Calculated properties

Formula & System & Functional & Remark & Initial-state O 1s binding-energy shift (relative to its element's mean in the defect-free film) [eV] & Initial-state O 1s binding-energy shift (relative to the same atom without the defect) [eV] \\
\hline
a-InGaZnO₄ (cooling rate 3 K/ps) & O atom (bonded to 1 In and 2 Ga; 3.65 Å from the defect) at interstitial H (charge +1; as a hydroxyl; nearest metals In at 2.6 Å, Zn at 2.6 Å, In at 2.6 Å, Ga at 2.7 Å and Zn at 2.9 Å) & r2SCAN & not checked against measurements; a learned potential made the glass; includes a lasting rearrangement of the glass; without the cell's charged background, about 0.2 eV higher per unit of positive charge; with the core hole its sign may differ & 0.26 & -0.07 \\
amorphous phase of In-Ga-Zn-O with 1:3:6 cation stoichiometry & O atom (bonded to 1 Ga and 2 Zn; 2.98 Å from the defect) at an O vacancy holding one H (charge +1; as H on metal; the missing O was bonded to 1 Ga and 3 Zn; nearest metals Zn at 1.8 Å, Zn at 1.9 Å, Zn at 2.3 Å, Ga at 2.8 Å and Zn at 3.3 Å) & r2SCAN & not checked against measurements; a learned potential made the glass; without the cell's charged background, about 0.2 eV higher per unit of positive charge; with the core hole its sign may differ & -0.32 & -0.01 \\